r²SCAN+rVV10 run on C6H16N2O10Te2V2 [P-1, triclinic] finished: calculated minimum direct band gap = 3.28 eV, calculated fundamental gap including spin–orbit effects = 3.27 eV